DFT results

gaseous IO2⁺, cation of: iodine dioxide | ωB97M-V//ωB97X-D3(BJ) (remark: spin-contaminated) | ground-state multiplicity: 1
fluorite-type Al2Pt, structure optimized with r2SCAN | r2SCAN + Boltzmann transport with a constant relaxation time (remark: this method missed its lab check on Hall coefficients for a constant mean free path) | weak-field ordinary Hall coefficient at 295 K: 1.03 ×10⁻¹⁰ m³/C
gaseous In(CH2Ph)Cl2, name: (benzyl)dichloroindium | binary-encounter-Bethe (BEB) theory on Hartree-Fock orbitals with an ωB97M-V threshold (remark: not checked against measurements) | total electron-impact ionization cross section Q_ion(10 eV): 0.313 Å² | total electron-impact ionization cross section Q_ion(12 eV): 1.05 Å² | total electron-impact ionization cross section Q_ion(15 eV): 3.59 Å² | total electron-impact ionization cross section Q_ion(20 eV): 8.82 Å² | total electron-impact ionization cross section Q_ion(30 eV): 16.2 Å² | total electron-impact ionization cross section Q_ion(50 eV): 22.7 Å²
amorphous oxide of Ga and Zn in the atomic ratio 1:5, O atom (bonded to 1 Ga and 2 Zn; 2.93 Å from the defect) at interstitial H (charge -1; as a hydroxyl; nearest metals Ga at 2.4 Å, Zn at 2.5 Å, Zn at 2.5 Å, Zn at 2.6 Å and Zn at 3.0 Å) | r²SCAN (remark: not checked against measurements; a learned potential made the glass; it may ionize in a larger cell; metals trap two of the electrons, and in HSE06 such forms are almost never as stable as charge +1; includes a lasting rearrangement of the glass; without the cell's charged background, about 0.2 eV higher per unit of positive charge; with the core hole its sign may differ) | O 1s XPS binding energy shift (initial-state approximation) referenced to the mean of all O sites in the defect-free film: -0.13 eV | O 1s binding energy shift in the initial-state approximation, relative to the same atom without the defect: -0.16 eV
gaseous AsBr3⁻, doublet, anion of: arsenic tribromide | ωB97X-D3(BJ) | Hirshfeld charge on As: 0.13 e | minimum Hirshfeld charge on a single Br atom: -0.47 e | highest Hirshfeld charge on any Br atom: -0.20 e | Hirshfeld atomic spin population of arsenic: 0.79 | min. Hirshfeld spin on one Br atom: 0.06 | highest Hirshfeld atomic spin density on any Br atom: 0.09
ZnGaInO4 (P2/m, #10), nitrogen–nitrogen defect pair (N_O–N_O), Ga and Zn ordered in rows, charge +1, Ci but nearly C2h symmetry, local vibrational mode: the highest of 3 found about its light atoms, mainly a stretch of N-N | PBEsol at r2SCAN's lattice (remark: its lab check passed, but had no case like this; the defect has a further local mode, which wasn't calculated) | vibrational frequency in the harmonic approximation: 1016 cm-1
amorphous In-Ga oxide (In:Ga = 1:5), O atom (neighbours Ga at 1.85 Å (which has 4 O), Ga at 1.93 Å (5 O), Ga at 1.99 Å (5 O); 1.76 Å from the defect) at an O vacancy (charge +1; the missing O was bonded to 3 Ga; nearest metals Ga at 1.5 Å, Ga at 2.4 Å, Ga at 2.7 Å, Ga at 2.8 Å and Ga at 3.1 Å) | HSE06 on r2SCAN geometries (remark: a learned potential made the glass; it may ionize in a larger cell; this form is never the stable one in HSE06) | s-orbital spin population in the atom's PAW sphere: 0.007 electrons | p component of the local spin magnetization in the PAW sphere: 0.028 electrons
gaseous HfCp2Br2⁺, doublet, cation of: dibromobis(cyclopentadienyl)hafnium | ωB97X-D3(BJ) | highest Hirshfeld spin population on one cyclopentadienyl ligand: 0.49 | Hirshfeld spin population on each Br atom: 0.07
h-BN, yttrium incorporated on the boron sublattice | r2SCAN+rVV10 | number of unpaired electrons in the +1 charge state: 1 | number of unpaired electrons in the 0 charge state: 0.0 | number of unpaired electrons in the -1 charge state: 1 | Y local moment for q = -1 (PAW sphere): 0.23 μB
H2Se on the 2×1 reconstructed Si(100) surface terminated by one Cl per dimer atom, not dissociated, surface concentration 0.85E14 cm-2 | RPBE-D3//r2SCAN+rVV10 (remark: not checked against measurements) | adsorption energy, negative when adsorption is favourable: -0.17 eV
a-SiO2 (4.1 OH/nm²), reaction Mo(CO)6 → Mo(CO)5* + CO at a full inhibitor layer of pivalic acid (bound by tBuCOOH + OH* → C5H9O2* + H2O; 2.8 per nm²), less one molecule per cell,, A = 1.45 nm², P = 10 Pa | transition-state theory on r2SCAN+rVV10 (remark: not checked against measurements; one patch of a glass that a learned potential made; the slab has a lower form; with estimated vibrations) | log10(A / s⁻¹) for the reaction from the adsorbed state at 250 °C: 13.0 | log10 of the surface reaction rate constant relative to the adsorbed state, k in s⁻¹, T = 250 °C: -0.3
reaction MoH(Cp)* → Mo(Cp)* + H* on Si-terminated hexagonal MoSi2(10-11) | harmonic transition-state theory on RPBE//rev-vdW-DF2 | log10 of the forward rate constant in s⁻¹ at 200 °C: 6.6 | log10 of the forward rate constant in s⁻¹ at 300 °C: 7.8 | log10 of the forward rate constant in s⁻¹ at 400 °C: 8.6 | log10 of the reverse rate constant in s⁻¹ at 300 °C, per site at unit coverages: 7.2
breaking of the Si-N bond by HF2⁻(aq) in SiN_x modeled as the cluster Si(NH2)3-NHSiH3, 3 extra explicit H2O, [etchant] = 1 M, associative pathway | DLPNO-CCSD(T)/CBS//B3LYP-D4 plus ωB97M-V/SMD solvation (remark: this method missed its lab check; probably overstates the barrier, as another protonated group would leave first; ωB97M-V's Si-N barriers are far below those from measured etch rates) | maximum Gibbs energy rise from the reactants or any minimum to a later transition state at 25 °C: 68.2 kJ/mol | log10 of the reaction rate per bond in 1/s from the Eyring equation at 25 °C with 1 M etchant: 0.8
dissociative (e,2e) ionization of gas-phase Cr(OH)2 to OH⁺ and neutral Cr(OH) | PBE0-D3(BJ)//ωB97X-D3(BJ) (remark: not checked against measurements) | 0 K thermochemical threshold energy: 16.93 eV
amorphous oxide of In and Zn in the atomic ratio 1:1, O atom (bonded to 1 In and 2 Zn; 3.14 Å from the defect) at an O vacancy (charge 0; the missing O was bonded to 1 In and 3 Zn; nearest metals In at 1.7 Å, Zn at 1.7 Å, Zn at 1.7 Å, Zn at 2.6 Å and Zn at 3.3 Å) | HSE06 on r2SCAN geometries (remark: such values missed their lab check; a learned potential made the glass) | ¹⁷O quadrupole coupling C_Q (eQV_zz/h): 4.61 MHz
CH3CCH* dissociation to CH3CC* + H* at the (111) surface of rhodium | rev-vdW-DF2 | C–H distance in the transition state, breaking bond: 1.60 Å | magnitude of the imaginary vibrational wavenumber at the saddle point, slab kept rigid: 881 cm-1 | Bader charge on the adsorbate in the transition state (net): -0.37 e | ZPE correction to the forward barrier: -0.16 eV